DFT results

Q: What does DFT (r2SCAN) give for S substituting for Ti at the coincidence interface of C54 TiSi2(001) with N-terminated wurtzite AlN(000-1) (substituting for Ti 2.5 Å from the interface plane, one solute atom per 0.79 nm², matched at 4:9 surface cells, rotated by 0.1°, AlN strained by 2.5% and 1.9%, with a the shortest axis and c the longest) (remark: not checked against measurements; an idealized interface, with no sites tried inside the AlN; the solute relaxes over 1 Å off that site)?
A: The segregation energy from a substitutional site in bulk TiSi2 (negative if bound) is -2.24 eV.

Q: What does r2SCAN+rVV10 give for (Zn, Ge) co-doped layered hexagonal AlN with 12.5% Zn and 12.5% Ge on the cation sites, layers held flat (fully relaxed Al36Zn6Ge6N48 supercell, one special quasi-random structure) (remark: not checked against measurements)?
A: The lattice constant a is 3.302 Å and the lattice constant c is 4.257 Å.

Task: estimate the optB88-vdW on rev-vdW-DF2 geometries result for an ordered monolayer of the carboxylic acid C7H6O2 (R-COOH → RCOO* + ½ H2, R = phenyl) on bare (111)-oriented aluminum surface (remark: this kind of calculation missed its lab check).
Answer: packing density with the lowest energy per molecule (out of 3.63, 4.15 and 4.84) 4.84 molecules/nm²

Q: What does DFT (r2SCAN) give for the O_N–V_N center in β-Si3N4 (N sites: CN = 3 to Si, d_avg = 1.73 Å, and CN = 3 to Si, d_avg = 1.74 Å, M = 0 μB (q = 0), 1 μB (q = -1), metastable at q = 0) (remark: such values missed their lab check)?
A: The relaxation energy (charge 0, from the geometry of charge -1) is 0.93 eV, the Huang Rhys factor (charge 0, from the geometry of charge -1) is 25, the effective phonon energy (charge 0, along the 0/-1 configuration coordinate) is 30 meV, the relaxation energy (charge -1, from the geometry of charge 0) is 1.23 eV, the Huang Rhys factor (charge -1, from the geometry of charge 0) is 32 and the effective phonon energy (charge -1, along the 0/-1 configuration coordinate) is 34 meV.

Task: estimate the PBEsol ΔSCF on r2SCAN+rVV10 geometries result for a C atom (bonded to 3 H and N; one of 2 alike) of intact adsorbed AlH3(NEtMe2) on hydroxylated α-Al2O3(0001) termination with 15.3 μ-OH/nm² (adsorption density 0.73 nm⁻²) (remark: its lab check passed, but had no case like this).
Answer: core-level C 1s binding energy (from the vacuum level of the adsorbate-free surface, calibrated to one measured line) 290.73 eV

Q: What does DFT (r2SCAN) give for an O vacancy near the interface of amorphous Al2O3 on β-Ga2O3(-201) (3.3 Å into the β-Ga2O3 from interface 1) (remark: one site in one model; the same calculation in HSE06 missed its lab check)?
A: The transition level above valence band of β-Ga2O3 (+2/0) is 2.13 eV.

Q: What does HSE06 ΔSCF on r2SCAN geometries give for a Ga atom (with a share of the trapped electrons; neighbours O at 1.88, 1.89 and 1.90 Å; nearest metal In at 2.67 Å; 1.61 Å from the defect) at an O vacancy (charge 0; the missing O was bonded to 1 In, 1 Ga and 2 Zn; nearest metals Ga at 1.6 Å, In at 1.6 Å, Zn at 2.7 Å, Zn at 2.9 Å and Ga at 3.1 Å) in amorphous phase of In-Ga-Zn-O with 1:1:2 cation stoichiometry (remark: not checked against measurements; a learned potential made the glass)?
A: The core-level Ga 2p binding-energy shift (relative to its element's mean in the defect-free film) is -0.42 eV.

Task: estimate the TASK result for O vacancy with added N near the amorphous HfO2/amorphous SiO2 interface (d_int = 5.5 Å (in a-HfO2, from interface #1)) (remark: one site in one model; shallow levels aren't counted; the passivant doesn't stay bonded at the defect; the defect moves or rebonds away from this site; includes a wider rearrangement of the stack; a more oxidized form may be more stable).
Answer: stable charge with the Fermi level at the VBM of amorphous HfO2 5 e and stable charge with the Fermi level at the CBM of amorphous HfO2 -1 e